Simulation summary

Crystal & Space group & System & Theory & DOS within ~0.4 eV of E_F [states/eV per atom] \\
\hline
Ti2TaRu4Al & R3m & Nb substituting for Ta, 1 in 4 & DFT (r2SCAN) & 0.135 \\
ScNi4Pt & Cmmm & - & vdW-DF-cx & 1.135 \\